## fluorinated (-111) facet of m-HfO2 carrying 18.3 F per square nanometre, top Hf atom (originally bonded to 6 F; already out on the surface, 6.3 Å from its lattice site) carrying 1 H (the surface has 1 F fewer), restructured surface, 1.31 nm² supercell
r2SCAN+rVV10 results
remark: the surface has many rebuilt forms, and lower ones may exist; the surface is metastable, as it has a lower form
q_Bader(Hf): 2.79 e
outward displacement of the Hf atom: -1.32 angstrom
bond length from the Hf atom to its nearest bonded surface atom: 2.06 angstrom
number of remaining Hf–surface bonds: 3